formula	symmetry	system	theory	remark	result
SiSn	Cm, no. 8	biaxial ε_∥ = -2%, (010) plane	PBEsol	-	average DOS within approximately ±0.2 eV of the Fermi level 0.079 states/eV per atom; strain energy E_s 8.875 meV per atom; avg. in-plane stress (+ = tension) -2.514 GPa
Li2ZrN2	P-3m1	+3% uniaxial strain along [11-20], other dimensions held	HSE06@PBE	-	calculated E_g (direct) 3.709 eV
L10 FeNi	P4/mmm, no. 123	-	LDA (VWN)	doubtful: it includes the strain energy of another functional's geometry	ΔE relative to the CsCl-type structure -179.2 meV per atom
CrN₂Zr	P4/mmm, no. 123	-	PBEsol	-	net magnetization 0.71 μ_B/atom